Computed values

PBEsol run on RhScH6 (space group No. 166) finished: energy of formation = -0.32 eV per atom
LDA run on GaPdMg4 (space group No. 97) (remark: doubtful: it includes the strain energy of another functional's geometry) finished: energy of formation = -0.36 eV per atom
r2SCAN run on WSrCd2O6 (space group No. 12) finished: energy of formation = -2.08 eV per atom
r²SCAN+rVV10 run on CaCoF6 (space group R-3m) finished: energy of formation = -2.72 eV per atom
rVV10 run on SbSeS (space group No. 8) finished: energy of formation = -0.24 eV per atom
PBEsol run on HfZr2GeO8 (space group No. 82) finished: energy of formation = -3.13 eV per atom
mBEEF run on Ni4Cr (space group No. 87) (remark: doubtful: it includes the strain energy of another functional's geometry) finished: energy of formation = 0.11 eV per atom
LAK run on Au3La2Si (space group No. 25) (remark: doubtful: it includes the strain energy of another functional's geometry) finished: energy of formation = -0.84 eV per atom
PET-MAD-S 1.6 (machine-learned potential) run on Ag6Ca3SrGe2 (space group No. 160) finished: energy of formation = -0.30 eV per atom
TM run on AgRbBr2 (space group No. 166) finished: energy of formation = -1.12 eV per atom
PET-OMat-S (machine-learned potential) run on AlSc2Y2N5 (space group No. 71) finished: energy of formation = -1.57 eV per atom
LDA run on AlGa3As2Sb2 (space group No. 25) finished: energy of formation = -0.23 eV per atom
MACE-MPA-0 (machine-learned potential) run on SnPd2Ba (space group No. 166) finished: energy of formation = -0.69 eV per atom
HSE06 run on AlB2-type Zn2Sc (remark: doubtful: it includes the strain energy of another functional's geometry) finished: energy of formation = -0.37 eV per atom
SevenNet-l3i5 (machine-learned potential) run on Pb2SrRb2Se4 (space group No. 12) finished: energy of formation = -1.07 eV per atom
HSE06 run on Ga2O3 (space group No. 160) (remark: doubtful: it includes the strain energy of another functional's geometry) finished: energy of formation = -1.90 eV per atom [observed: Ga2O3 (C2/m): formation enthalpy -1080 kJ/mol (298 K)]